| Crystal | Space group | Theory | Formation enthalpy [eV per atom] |
|---|---|---|---|
| Na2Zn(CO3)2 | R-3, #148 | r2SCAN | -1.7 |
| Cs3LaBi2S6 | C2/m, #12 | r2SCAN+rVV10 | -1.4 |
| Ho3YN4 | Pm-3m, #221 | r2SCAN | -2.0 |
| C10H14ClMnN5O5 | P-1, #2 | r2SCAN+rVV10 | -0.3 |
| Sr2PtAu3Al4 | P-4m2, #115 | r2SCAN | -0.8 |
| La3Mg4In4 | Immm, #71 | r2SCAN | -0.5 |
| TiPt3Zn2 | P4/mmm, #123 | r2SCAN | -0.8 |
| PdAu2O4 | P4/ncc, #130 | r2SCAN | -0.3 |
| Ac3OsBr3 | P2_1/m, #11 | r2SCAN+rVV10 | -1.4 |
| La3Pd4Sn7 | C2/m, #12 | r2SCAN | -0.8 |
| K2CaHfSe4 | P2/m | r2SCAN+rVV10 | -1.8 |
| Hf4ZnGa3 | Pmm2, #25 | r2SCAN | -0.5 |
| PtAsO4 | I4_1md, #109 | r2SCAN | -0.8 |
| Ba2Ir2Ga5 | P4/mmm, #123 | r2SCAN | -0.6 |
| AgTiTe3 | P21/m | r2SCAN+rVV10 | -0.4 |
| Rb2Tl3InCl6 | C2/m, #12 | r2SCAN+rVV10 | -1.5 |
| CuMnIrO6 | C2/c | r2SCAN+U | -1.1 |
| K2Zr(OH)6 | R-3 | r2SCAN | -1.8 |
| TiCrB4 | Immm, #71 | r2SCAN | -0.7 |
| Pb5Zr3Ti2O15 | Cmm2 | r2SCAN | -2.6 |
| Na2PbF4 | Fd-3m, #227 | r2SCAN | -2.7 |
| LaYZr2O7 | Imma | r2SCAN | -3.8 |
| Pt3Au2 | R-3m, #166 | r2SCAN | 0.0 |
| Na3MnSb2Se6 | C2/m, #12 | r2SCAN | -0.8 |